{"compound": "GePb₄Se₃Te₂", "space_group": "No. 166", "method": "PBEsol", "remark": "doubtful: the gap is so narrow that the bands may be inverted", "effective mass of electrons [m₀]": 0.11}
{"compound": "ordered GeS₀.₅Se₀.₅", "system": "sheet", "method": "PBEsol", "lowest zone-centre optic mode frequency (negative when imaginary) [1/cm]": 75.17}
{"compound": "C₄MoNb₂Zr", "space_group": "No. 166", "method": "PET-OMAD-S (machine-learned potential)", "mean atomic volume [Å^3/atom]": 11}
{"compound": "Ta2N", "space_group": "P-31m", "system": "+1.5% biaxial strain in the (0001) plane", "method": "r2SCAN", "theoretical energy band gap [eV]": 0.0, "lab value": "unstrained Ta2N (hexagonal, P63/mmc): band gap = 0 eV (metallic, no gap)"}